First-principles data

Task: estimate the GGA-PBEsol result for Al5CuPt2 (Pm, no. 6) (on the lattice of Ni2CuAl5).
Answer: mean distance to the nearest neighbour 2.521 Å and mean distance from the Pt site to its 13 nearest neighbours 2.721 Å

Task: estimate the GGA-PBEsol result for a two-dimensional crystal of sodium tetrachlorobismuthate (+4% biaxial strain in its plane).
Answer: mean distance to the nearest neighbour 2.727 Å, height between the outermost atoms 3.011 Å, shortest distance from Cl to its first shell of neighbours 2.668 Å and longest distance from Cl to its first shell of neighbours 3.123 Å

Task: estimate the GGA-PBE result for ordered Hf1.5Zr0.5N (Amm2, no. 38) (+1.5% biaxial strain in the (100) plane, other dimensions held).
Answer: mean distance to the nearest neighbour 2.259 Å, shortest distance from N to its first shell of neighbours 2.241 Å and longest distance from N to its first shell of neighbours 2.312 Å

Task: estimate the PBE+D3(BJ) result for Be2BiBr (P3m1, no. 156) (on the lattice of Be2BiI).
Answer: mean distance to the nearest neighbour 2.446 Å and mean distance from the Br site to its 4 nearest neighbours 2.722 Å

Q: What does GGA-PBEsol give for ordered Ga0.5Al0.5As (R3m, no. 160) (on the lattice of GaAlP2)?
A: The mean distance to the nearest neighbour is 2.369 Å and the mean distance from the As site to its 4 nearest neighbours is 2.370 Å.

Q: What does GGA-PBEsol give for Al2GaN3 (Cmc21, no. 36) (+1.5% shear strain between [010] and [100])?
A: The mean distance to the nearest neighbour is 1.898 Å, the shortest distance from Ga to its first shell of neighbours is 1.947 Å and the longest distance from Ga to its first shell of neighbours is 1.958 Å.

Task: estimate the GGA-PBE result for C2Hf3N3Zr2 (R3m, no. 160) (+1.6% biaxial strain in the (0001) plane, other dimensions held).
Answer: mean distance to the nearest neighbour 2.306 Å, shortest distance from N to its first shell of neighbours 2.275 Å and longest distance from N to its first shell of neighbours 2.401 Å

Task: estimate the GGA-PBE result for ordered Ge1.5Si1.5N4 (Imm2, no. 44) (+2% biaxial strain in the (001) plane, other dimensions held).
Answer: mean distance to the nearest neighbour 1.893 Å, shortest distance from Ge to its first shell of neighbours 1.896 Å and longest distance from Ge to its first shell of neighbours 2.030 Å

Q: What does r²SCAN give for PbZnSTe (R3m) (on the lattice of HgZnSTe)?
A: The mean distance to the nearest neighbour is 2.576 Å and the mean distance from the Pb site to its 4 nearest neighbours is 2.908 Å.

Task: estimate the GGA-PBEsol result for CN3Nb2Ti2 (Pmmm, no. 47) (+1% uniaxial strain along [010], other dimensions held).
Answer: mean distance to the nearest neighbour 2.154 Å, shortest distance from C to its first shell of neighbours 2.135 Å and longest distance from C to its first shell of neighbours 2.178 Å

Task: estimate the r²SCAN result for xenotime YPO4 (I41/amd) (+6.75% shear strain between [100] and [001]).
Answer: mean distance to the nearest neighbour 1.659 Å, shortest distance from P to its first shell of neighbours 1.536 Å and longest distance from P to its first shell of neighbours 1.545 Å

Task: estimate the GGA-PBE result for MoO9W2 (Cmmm, no. 65) (+3% uniaxial strain along [001], other dimensions held).
Answer: mean distance to the nearest neighbour 1.927 Å, shortest distance from O to its first shell of neighbours 1.908 Å and longest distance from O to its first shell of neighbours 1.972 Å